Computed values

When a neutral Te-on-Zn antisite (site 6 of 6) in Zn2STe [P3m1] (36-atom supercell, referenced to the pure elements) is calculated with PET-OMat-S (machine-learned potential), the formation energy E_f is 2.9 eV.